Calculated properties

Lu2Fe3Co (R-3m) (transition: Curie) was studied in r2SCAN linear response, Monte Carlo, where its linear-response Curie temperature T_C equals 1332 K.
Within DFT-r2SCAN, CuFeO3 (Imm2) is found to have an E_f of -0.73 eV/atom.